Simulation summary

According to HSE06, NbPt2 in Immm (under biaxial strain of +0.8% in the (001) plane) has a computed electronic band gap of 0.00 eV.
According to DD-r2SCANH, Tl2HfCl2Br4 in C2/m has a computed electronic band gap of 5.26 eV.